Q: What does HSE06 on r2SCAN+rVV10 geometries give for orthorhombic antipolar ZrO2 (space group No. 61, Pbca) containing lanthanum on 6.25% and tantalum on 6.25% of its cation sites (in-plane lattice fixed to the polar phase's (001) plane at -2% biaxial strain, most stable orientation of this phase, one Zr28La2Ta2O64 special quasirandom structure) (remark: not checked against measurements)?
A: The energy relative to the polar Pca21 film is -32.5 meV per formula unit.

Task: estimate the optB88-vdW//rev-vdW-DF2 result for the reaction Rh(MeCp)(chd)* → Rh(cyclo[CH2CHCHCHCHCH])(MeCp)* + H* on Rh(211) precovered with 7.9 O per nm² (1.78 nm² cell, chd: 1,3-cyclohexadiene) (remark: the same calculation in rev-vdW-DF2 missed its lab check on clean surfaces' barriers; the layer rearranges into a higher form than its reference, and a lower one may exist; an adsorbate's ring lies on the surface, and has nearly left its metal; the surface itself rearranges).
Answer: activation barrier from the adsorbed reactant 1.05 eV

Q: What does HSE06 on r2SCAN geometries give for an H atom (neighbours Zn at 1.64 Å (which has 3 O), In at 1.86 Å (5 O); nearest O at 2.56 and 2.61 Å) at interstitial H (charge -1; as H on metal; nearest metals Zn at 1.6 Å, In at 1.9 Å, In at 2.8 Å, Ga at 3.1 Å and In at 3.4 Å) in a-In–Ga–Zn–O with cation ratio In:Ga:Zn = 3:2:1 (remark: such values missed their lab check, which had only other elements; a learned potential made the glass; usually not the lowest form at this charge; includes a lasting rearrangement of the glass)?
A: The quadrupole coupling C_Q of ²H is 0.088 MHz and the field-gradient asymmetry η is 0.13.

Task: estimate the LAK on r2SCAN geometries result for an O atom (neighbours In at 2.08 Å (which has 4 O), In at 2.11 Å (6 O), Zn at 2.11 Å (4 O), In at 2.25 Å (6 O); 2.93 Å from the defect) at an O vacancy with one H 4.0 Å away (charge 0; as H on metal; the missing O was bonded to 3 In and 1 Ga; the metals nearest to the vacant site are In at 1.8 Å, In at 1.9 Å, In at 2.5 Å, In at 3.3 Å and In at 3.4 Å) in a-In–Ga–Zn–O with cation ratio In:Ga:Zn = 4:1:1 (remark: a learned potential made the glass; it may ionize in a larger cell; this form is never the stable one in HSE06).
Answer: net s spin on the atom (in its PAW sphere) 0.008 electrons and net p spin on the atom (in its PAW sphere) 0.084 electrons

Q: What does PBEsol ΔSCF on r2SCAN+rVV10 geometries give for a Cl atom (bonded to Si; accepting an H bond from O) of intact adsorbed SiHCl3 on hydroxylated wurtzite ZnO(0001) (5.6 bridging OH/nm²) (areal coverage of 0.92 per square nanometer) (remark: not checked against measurements; the slab has an unscreened polarization field; at best metastable, as a reacted form is lower; a bond of the surface opens)?
A: The core-level Cl 2p3/2 binding-energy shift (relative to Cl bonded to Si in gaseous SiHCl3) is -4.38 eV.

Task: estimate the DFT (PBEsol) result for Ni (No. 225) (under (001)[110] shear, all other stress components relaxed) (remark: past the first instability in PBEsol).
Answer: strain normal to the plane (at 17.5% shear strain) 5.3 %, strain normal to the plane (at 21% shear strain) 7.0 %, strain normal to the plane (at 24.5% shear strain) 8.8 % and strain normal to the plane (at 28% shear strain) 10.5 %

Q: What does r2SCAN meta-GGA give for β-Ga2O3:As (C2/m) with [As] = 3.2×10²¹ cm⁻³ (8.33% of the Ga sites) (neutral impurity under periodic boundary conditions, site surrounded by 6 O, site-symmetry group m (Cs), cell held at the undoped r2SCAN lattice, without spin-orbit coupling) (remark: not checked against measurements)?
A: The band velocity relative to the undoped band's (corrected for the array's band folding, conduction band, at the level that one electron per dopant would reach) is 0.94, the spectral weight kept by the unfolded band (conduction band, at the level that one electron per dopant would reach) is 79 %, the share of the band on As (conduction band, at the level that one electron per dopant would reach) is 4.2 % and the share of the band on the replaced atom before doping (conduction band, at the level that one electron per dopant would reach) is 4.0 %.

Q: What does r2SCAN meta-GGA give for an O atom (of a hydroxyl; neighbours Zn at 2.03 Å (which has 4 O), Zn at 2.11 Å (3 O), Zn at 2.16 Å (4 O); H at 0.969 Å; 0.97 Å from the defect) at interstitial H (charge -1; as a hydroxyl; nearest metals Zn at 2.4 Å, Zn at 2.4 Å, Zn at 2.7 Å, Zn at 2.8 Å and Zn at 2.9 Å) in indium zinc oxide (amorphous, 1 In per 3 Zn) (remark: not checked against measurements; a learned potential made the glass; it may ionize in a larger cell; metals trap two of the electrons, and in HSE06 such forms are almost never as stable as charge +1; includes a lasting rearrangement of the glass; without the cell's charged background, about 0.2 eV higher per unit of positive charge; with the core hole its sign may differ)?
A: The initial-state O 1s binding-energy shift (relative to its element's mean in the defect-free film) is 0.81 eV and the initial-state O 1s binding-energy shift (relative to the same atom without the defect) is 0.59 eV.

Task: estimate the r2SCAN on r2SCAN+rVV10 geometries result for one Ne atom in a-HfAl2O5 (at one cell's bottleneck, in a ring of 2 Al, 2 Hf and 4 O atoms, centred 1.65 Å from the nearest atom of the undisturbed glass, closest contact Ne to Al 2.15 Å) (remark: not checked against measurements; a learned potential made the glass).
Answer: barrier to permeation (highest point of the easiest path through the glass, relative to the free gas) 3.13 eV and barrier to diffusion (highest point of the easiest path through the glass, relative to the lowest site) 2.47 eV

Task: estimate the r2SCAN meta-GGA result for F_O–Zr_La in A-La2O3 (ground-state configuration in each charge state) (remark: not checked against measurements).
Answer: relaxation volume (charge +2, Fermi level at the valence band top) -2.6 Å³, relaxation volume (charge +2, Fermi level at the conduction band bottom) -2.0 Å³, slope of the formation energy with tensile biaxial strain in the (001) plane (charge +2, Fermi level at the valence band top) 132 meV/%, slope of the formation energy with tensile strain under uniaxial stress along [100] (charge +2, Fermi level at the valence band top, minimum over orientations) -8 meV/% and slope of the formation energy with tensile strain under uniaxial stress along [100] (charge +2, Fermi level at the valence band top, maximum over orientations) 44 meV/%

Q: What does DD-PBE0 on HSE06 geometries give for Au_Al in α-Al2O3 (charge +1, spin 1/2, about C1 symmetry, nucleus: O with 3 Al at 1.90 to 2.08 Å and 1 Au at 2.01 Å, 2.01 Å from the atom with the most spin)?
A: The isotropic ¹⁷O hyperfine coupling a is -13.6 MHz, the axial ¹⁷O hyperfine coupling b (A∥ = a + 2b) is -6.24 MHz, the quadrupole coupling eQVzz/h of ¹⁷O is -6.88 MHz and the net spin on the atom (in its Voronoi cell) is 0.029 electrons.

Task: estimate the LAK on r2SCAN geometries result for a Ga atom (neighbours O at 1.82, 1.85 and 1.86 Å; nearest metal Ga at 3.04 Å; 1.89 Å from the defect) with the most spin in its sphere at an O vacancy with one H 2.2 Å away (charge 0; as H on metal; the missing O was bonded to 2 Ga and 1 Zn; the metals nearest to the vacant site are Ga at 1.9 Å, Zn at 2.5 Å, Ga at 2.7 Å, Zn at 3.1 Å and Zn at 3.2 Å) in amorphous In-Ga-Zn oxide (In:Ga:Zn = 1:1:2) (remark: not checked against measurements; a learned potential made the glass; the isotropic part lacks core polarization; this form is never the stable one in HSE06).
Answer: isotropic ⁶⁹Ga hyperfine coupling 2128 MHz, principal ⁶⁹Ga hyperfine value (smallest in size) 2051 MHz, principal ⁶⁹Ga hyperfine value (middle in size) 2052 MHz and principal ⁶⁹Ga hyperfine value (largest in size) 2282 MHz

Task: estimate the LAK on r2SCAN geometries result for an O atom (of a hydroxyl; neighbours Zn at 2.04 Å (which has 4 O), Ga at 2.13 Å (6 O), In at 2.47 Å (5 O); H at 0.971 Å; 0.97 Å from the defect) at interstitial H (charge -1; as a hydroxyl; nearest metals Zn at 2.4 Å, Ga at 2.4 Å, In at 2.7 Å, Zn at 2.8 Å and Zn at 2.8 Å) in amorphous In-Ga-Zn oxide (In:Ga:Zn = 1:3:2) (remark: such values missed their lab check; a learned potential made the glass; metals trap two of the electrons, and in HSE06 such forms are almost never as stable as charge +1).
Answer: quadrupole coupling C_Q of ¹⁷O -7.09 MHz and field-gradient asymmetry η 0.42

Q: What does rev-vdW-DF2 give for a vdW bilayer of GaSe with zero twist angle and AbbA BccB stacking (ε_biaxial = +2%, registry given bottom first, anions in caps) (remark: not checked against measurements)?
A: The theoretical band gap is 1.0 eV.

Q: What does HSE06 on r2SCAN geometries give for an O atom (bonded to 3 In and 1 Zn; 3.95 Å from the defect) at interstitial H (charge -1; as H on metal; nearest metals Zn at 1.6 Å, In at 1.9 Å, Ga at 3.4 Å, Zn at 3.5 Å and Zn at 3.5 Å) in a-In–Ga–Zn–O with cation ratio In:Ga:Zn = 2:1:2 (remark: such values missed their lab check; a learned potential made the glass; usually not the lowest form at this charge)?
A: The quadrupole coupling C_Q of ¹⁷O is -2.72 MHz.

Q: What does RPBE//rev-vdW-DF2 give for Al(CH3CH(CH2)CH3)3F adsorbed on Al-terminated D023-ZrAl3(110) (remark: the same calculation in rev-vdW-DF2 missed its lab check)?
A: The formation energy (against Al(s), CH4(g), HF(g) and H2(g)) is 7.91 eV.

Q: What does harmonic transition-state theory on RPBE//rev-vdW-DF2 give for the surface reaction NH3(ads) → NH2(ads) + H(ads) on Al/Co-terminated CoAl(110) initially covered with AlCl at 6.6 per nm² (0.91 nm² surface supercell) (remark: any barrier to entering the layer is left out)?
A: The log10 of the reaction probability per collision from the gas (300 °C, if the layer doesn't block it) is -11.2.

Task: estimate the RPBE//rev-vdW-DF2 result for the reaction Al(CH3)3* → Al(CH3)2* + CH3* on Al-terminated RuAl(100) precovered with 11.2 CO per nm² (1.07 nm² cell) (remark: the surface itself rearranges; the layer rearranges into a higher form than its reference, and a lower one may exist; the path may rise further; only an estimate, as no saddle converged).
Answer: energy of the transition state relative to the gas-phase reactant 6.82 eV

Task: estimate the PBEsol on r2SCAN geometries result for an extra B atom in amorphous Ni50Zr50 (relaxed from the largest voids, mean over sites) (remark: the same calculation in r2SCAN missed its lab check; a learned potential made the glass; single hops understate the barrier to diffusion).
Answer: barrier of the easiest single hop 0.86 eV

Q: What does HSE06 on r2SCAN geometries give for an O atom (bonded to 3 In at 2.06 to 2.15 Å) in indium zinc oxide (amorphous, 5 In per 1 Zn) (melt-quench model no. 7, without defects) (remark: such values missed their lab check; a learned potential made the glass)?
A: The quadrupole coupling C_Q of ¹⁷O is 5.55 MHz.

Q: What does LAK on r2SCAN geometries give for Te-doped GaAlAs2 (P-4m2, 1.4×10²¹ cm⁻³, 6.25% of As sites substituted) (ordered alloy, periodic dopants in charge state q = 0, undoped lattice parameters from r2SCAN, w/o SOC) (remark: the same calculation in HSE06 missed its lab check; the sampled k-points may miss some valleys)?
A: The Fermi level above the valence band edge is 2.315 eV, the rise of the absorption edge is 0.381 eV, the optical effective mass of the electrons is 0.390 m_e and the unscreened plasma energy is 2.20 eV.

Q: What does r2SCAN meta-GGA give for Y on Hf's site next to interstitial Cu in monoclinic HfO2 (P21/c) (charge +2) (remark: such values missed their lab check)?
A: The initial-state O 1s binding-energy shift from the perfect crystal (one atom 3.1 Å from the defect's centre, the lower in value of 2 sorts there) is 0.46 eV, the initial-state O 1s binding-energy shift from the perfect crystal (mean over 2 atoms 3.1 Å from the defect's centre, the higher in value of 2 sorts there) is 1.81 eV, the initial-state O 1s binding-energy shift from the perfect crystal (one atom 3.4 Å from the defect's centre) is 0.21 eV, the initial-state O 1s binding-energy shift from the perfect crystal (one atom 3.6 Å from the defect's centre) is 0.12 eV, the initial-state O 1s binding-energy shift from the perfect crystal (one atom 4.1 Å from the defect's centre) is 0.67 eV and the initial-state O 1s binding-energy shift from the perfect crystal (one atom 4.7 Å from the defect's centre) is 0.64 eV.

Task: estimate the result of a collision-limit estimate on PBE0-D3(BJ) for the gas-phase reaction InH3(py) → InH3 + pyridine (py: pyridine) (remark: not checked against measurements).
Answer: log10 of an upper bound on the high-pressure rate constant in s⁻¹ (200 °C) 7.9, log10 of an upper bound on the high-pressure rate constant in s⁻¹ (300 °C) 9.5 and log10 of an upper bound on the high-pressure rate constant in s⁻¹ (400 °C) 10.5

Q: What does LAK on r2SCAN geometries give for a Zn atom (bonded to 4 O; 3.65 Å from the defect) at interstitial H (charge +1; as a hydroxyl; nearest metals Zn at 2.3 Å, Zn at 2.4 Å, Ga at 2.5 Å, Zn at 2.5 Å and Zn at 2.5 Å) in gallium zinc oxide (amorphous, 1 Ga per 2 Zn) (remark: such values missed their lab check; a learned potential made the glass)?
A: The quadrupole coupling C_Q of ⁶⁷Zn is 19.9 MHz.